{"compound": "Cu3HfS3Se", "space_group": "R3m", "method": "HSE06", "formation energy per atom [eV/atom]": -0.67}
{"compound": "AsLa6P3", "space_group": "Cm", "method": "MACE-MPA-0 (machine-learned potential)", "formation energy per atom [eV/atom]": -1.22}
{"compound": "La3SnZn2", "space_group": "P4/mmm", "method": "HSE06", "remark": "doubtful: it includes the strain energy of another functional's geometry", "formation energy per atom [eV/atom]": -0.50}
{"compound": "GaGe2In2S6Sc", "space_group": "C2", "method": "revTPSS", "remark": "doubtful: it includes the strain energy of another functional's geometry", "formation energy per atom [eV/atom]": -0.63}
{"compound": "Al2S5SeZn3", "space_group": "R3", "method": "r²SCAN+D3(BJ)", "remark": "doubtful: it includes the strain energy of another functional's geometry", "formation energy per atom [eV/atom]": -1.11}
{"compound": "ZnHg3W2O8", "space_group": "P1", "method": "PBEsol", "formation energy per atom [eV/atom]": -1.49}
{"compound": "Mg3Se5TeZn3", "space_group": "P3m1", "method": "PET-OMAD-S (machine-learned potential)", "formation energy per atom [eV/atom]": -0.88}
{"compound": "Cu3Ge", "space_group": "I4/mmm", "method": "PET-OMat-S (machine-learned potential)", "formation energy per atom [eV/atom]": 0.02}
{"compound": "AgAl4Ir2Ni", "space_group": "Cmmm", "method": "r2SCAN", "formation energy per atom [eV/atom]": -0.66}
{"compound": "C4HfSi3", "space_group": "R3m", "method": "MACE-MPA-0 (machine-learned potential)", "formation energy per atom [eV/atom]": -0.07}
{"compound": "KMgSb", "space_group": "P4/nmm", "method": "PET-OMAD-S (machine-learned potential)", "formation energy per atom [eV/atom]": -0.60}
{"compound": "Al2Au2MgSr", "space_group": "P-3m1", "method": "r²SCAN+SOC", "formation energy per atom [eV/atom]": -0.66}
{"compound": "Al7As3P2Sb2", "space_group": "R3m", "method": "PBEsol", "formation energy per atom [eV/atom]": -0.34}
{"compound": "WCrB2", "space_group": "Amm2", "method": "PET-OMat-S (machine-learned potential)", "formation energy per atom [eV/atom]": -0.43}
{"compound": "Ca2HgO3", "space_group": "R-3m", "method": "HSE06", "formation energy per atom [eV/atom]": -2.16}
{"compound": "Ca2CuHgP2", "space_group": "P-6m2", "method": "r2SCAN", "formation energy per atom [eV/atom]": -0.68}
{"compound": "Ti4MoCu3", "space_group": "P4/mmm", "method": "MACE-MPA-0 (machine-learned potential)", "formation energy per atom [eV/atom]": -0.10}
{"compound": "As3Ga2In", "space_group": "C222", "method": "PBEsol", "formation energy per atom [eV/atom]": -0.26}
{"compound": "InGaAl2Sb4", "space_group": "C2/m", "method": "optB88-vdW", "remark": "doubtful: it includes the strain energy of another functional's geometry", "formation energy per atom [eV/atom]": 0.02}
{"compound": "CdZn3SeS2Te", "space_group": "Cm", "method": "OFR2", "formation energy per atom [eV/atom]": -0.65}
{"compound": "CuMg4Pt", "space_group": "I422", "method": "HSE06", "formation energy per atom [eV/atom]": -0.46}
{"compound": "BaMgOPo", "space_group": "P63mc", "method": "PBEsol", "formation energy per atom [eV/atom]": -1.79}
{"compound": "Hf2ZrTiO8", "space_group": "Cmmm", "method": "MACE-MPA-0 (machine-learned potential)", "formation energy per atom [eV/atom]": -3.50}
{"compound": "C4Hf3Ta", "space_group": "Cmmm", "method": "PBEsol", "formation energy per atom [eV/atom]": -0.96}
{"compound": "Ag2CsNaTe2", "space_group": "P-3m1", "method": "r2SCAN", "formation energy per atom [eV/atom]": -0.72}
{"compound": "HfVWSi6", "space_group": "Fmm2", "method": "optB88-vdW", "remark": "doubtful: it includes the strain energy of another functional's geometry", "formation energy per atom [eV/atom]": -0.17}
{"compound": "NaO2Tl", "space_group": "R3m", "method": "PBEsol", "formation energy per atom [eV/atom]": -1.10}
{"compound": "MoRuTi2", "space_group": "Fm-3m", "method": "HSE06", "formation energy per atom [eV/atom]": -0.44}
{"compound": "AgI4Li3", "space_group": "I-42m", "method": "PBEsol", "formation energy per atom [eV/atom]": -1.12}
{"compound": "Hf3C2N", "space_group": "P-3m1", "method": "MS-B86bl", "formation energy per atom [eV/atom]": -1.28}
{"compound": "BiSbSc2", "space_group": "P63/mmc", "method": "rSCAN", "remark": "doubtful: it includes the strain energy of another functional's geometry", "formation energy per atom [eV/atom]": -0.99}
{"compound": "Rb2AuAgTe2", "space_group": "C2/m", "method": "PBEsol", "formation energy per atom [eV/atom]": -0.58}